First-principles data

| crystal | space group | theory | remark | formation energy [eV per atom] | lab value |
|---|---|---|---|---|---|
| Hf6ZrTiRh4 | I4mm | mBEEF | - | -0.67 | - |
| ordered Zr0.5Ti0.5TaMo3 | Amm2 | DFT (PBEsol) | - | -0.04 | - |
| Ba3GaN3 | P63/m | r2SCAN meta-GGA | - | -0.70 | - |
| MgCN2 | P63/mmc | RPA@r2SCAN | - | -0.68 | MgCN2 (R-3m): formation enthalpy -61 kcal/mol (298 K) |
| LiYLuF7 | Amm2 | DFT (PBEsol) | - | -3.73 | - |
| Mn2N | P63/mmc | LAK | - | 0.37 | - |
| Sc2Zr2FeRuCo2 | I4mm | BEEF-vdW | - | -0.40 | - |
| Nb2MoZn | P4/mmm | r2SCAN meta-GGA | - | -0.09 | - |
| CaTiIr | P4/nmm | rSCAN | doubtful: it includes the strain energy of another functional's geometry | -0.66 | - |
| ordered InP0.6Sb0.4 | I-4m2 | WC | doubtful: it includes the strain energy of another functional's geometry | -0.11 | - |
| Ta2Mo3N5 | P-6m2 | optPBE-vdW | - | -0.73 | - |
| antiperovskite Mg3NAs | - | TM | - | -0.80 | - |
| Ti2TaRe3 | P3m1 | r2SCAN+D3(BJ)+SOC | - | -0.37 | - |
| SrLaLiSSe2 | Cmcm | PET-OMAD-S (machine-learned potential) | - | -1.83 | - |
| Li2AcBSeS3 | Cm | r2SCAN meta-GGA | - | -1.50 | - |
| VNbP2 | P-3m1 | r2SCAN meta-GGA | - | -0.95 | - |
| Sc2InS | R3m | DFT (PBEsol) | - | -1.24 | - |
| TiRuIr6 | P4/mmm | HSE06 hybrid DFT | - | -0.41 | - |
| CaIrSn | P4/nmm | r2SCAN meta-GGA | - | -0.61 | - |
| Ag10PtAu | Fmmm | r2SCAN meta-GGA | - | -0.03 | - |
| Sc2TiN2 | R-3m | DFT-LDA | - | -1.83 | - |
| Zn2GeSiP4 | I-42m | DFT (PBEsol) | - | -0.23 | - |
| Ga3B4As7 | R3m | PET-OMat-S (machine-learned potential) | - | 0.06 | - |
| SrMg5P4 | P-3m1 | TPSS | doubtful: it includes the strain energy of another functional's geometry | -0.89 | - |